First-principles data

Within DFT-r2SCAN, a Ga dopant on a Nb site in A15 PtNb$_{3}$ (on 1 of 24 sublattice sites) is found to have a density of states within about 0.4 eV of the Fermi level of 0.917 states/eV per atom. Within DFT-r2SCAN, AuNbHf [P4/nmm, No. 129] is found to have a density of states within about 0.4 eV of the Fermi level of 0.738 states/eV per atom. A Bi dopant on a Ge site (site 1 of 2) in hexagonal Pd$_{2}$Ge [P$\bar{6}$2m, No. 189] (11.1% Bi-doped) was studied in DFT-r2SCAN, where its density of states within about 0.4 eV of the Fermi level equals 0.208 states/eV per atom. In$_{5}$PdY$_{3}$ [P$\bar{6}$2m, No. 189] was studied in DFT-r2SCAN, where its density of states within about 0.4 eV of the Fermi level equals 0.314 states/eV per atom.